According to DFT (PBEsol), Fe2CoNi in P4/mmm (-4.5% biaxial strain in the (110) plane) has a lattice parameter a of 2.859 Å, a unit cell dimension c of 5.068 Å, a crystallographic density Dx of 9.223 g/cc, an average distance from each atom to its closest neighbor of 2.318 Å, a minimum distance from Fe to its nearest neighbors of 2.317 Å and a longest center-to-vertex distance in the Fe coordination polyhedron of 2.859 Å.
According to HSE06+D3, CIN in No. 59 has a lattice parameter a of 4.519 Å, a length of lattice vector b of 6.546 Å, a unit cell dimension c of 5.877 Å, a crystallographic density Dx of 2.921 g/cc and an average distance from each atom to its closest neighbor of 1.438 Å.